Compound  System  Functional  Remark  net per-cycle Cu growth at 200 °C [atoms/nm²]
thermal ALD, Cu(hfac)2 → SiH(CH3)3, Cu on Cu(111)  doses: 10 Pa for 2 s then 100 Pa for 10 s, with 5 s purges, hfac: hexafluoroacetylacetonate  a mean-field microkinetic model on r2SCAN+rVV10//rev-vdW-DF2 (worse than guessing on published processes)  this model missed its lab check; the precursor already loosens a ligand as it lands; the model has no sink for the precursor's carbon, so any that stays limits growth; self-limited growth, with solid C favoured  1.3